We ran r²SCAN+rVV10 on orthorhombic Ba2InTiS5 [Cmc21] and found that its electric field gradient V_zz at In is 10.5 ×10²¹ V/m², its EFG asymmetry parameter η at the In site is 0.73, its In NQCC (absolute value) is 196 MHz, its position of the highest-frequency peak in the indium NQR spectrum is 31.2 MHz, its electric field gradient V_zz at Ti is 6.15 ×10²¹ V/m² and its EFG asymmetry parameter η at the Ti site is 0.11.
When monoclinic Cd3AsIBr2 [Pm] is calculated with hybrid DFT (HSE06), the calculated smallest direct band-gap energy E_g,dir is 1.70 eV, the calculated E_g (with SOC) is 1.69 eV and the calculated minimum direct band gap with spin-orbit coupling is 1.69 eV.
We ran DFT (r2SCAN) on monoclinic NiAu2Zn2 [C2/m] and found that its Zn NQCC (absolute value) is 5.45 MHz and its position of the highest-frequency peak in the zinc NQR spectrum is 1.58 MHz.
When tetragonal K4TlI5 [I4/m] is calculated with r²SCAN+rVV10, the effective electron mass in the c direction is 0.16 m₀.
We ran r²SCAN+rVV10 shifted to the HSE06 gap on orthorhombic ordered AuBr0.75Cl0.25 [Cmm2] and found that its calculated absorption threshold measured from the band-gap energy is 0.48 eV, its direct absorption edge (α = 10 μm⁻¹) is 3.53 eV, its α_direct at λ = 589 nm is 0.00 per μm and its maximum theoretical PV efficiency for a 0.5-micrometer-thick absorber (direct absorption only) is 5.2 %.
When orthorhombic RbGeSbO5 [Pna21] is calculated with DFT (r2SCAN), the average atomic basin volume of rubidium from Bader analysis is 26.1 Å^3, the average atomic basin volume of germanium from Bader analysis is 7.8 Å^3, the average atomic basin volume of antimony from Bader analysis is 8.8 Å^3 and the average atomic basin volume of oxygen from Bader analysis is 15.7 Å^3.
When tetragonal PtRhSnO6 [P42nm] is calculated with hybrid DFT (HSE06), the magnitude of the largest Rh magnetic moment within atomic spheres is 0.53 Bohr magnetons.
When orthorhombic Mg4Pt [Pbam] is calculated with DFT (r2SCAN), the average atomic basin volume of magnesium from Bader analysis is 10.8 Å^3 and the average atomic basin volume of platinum from Bader analysis is 60.0 Å^3.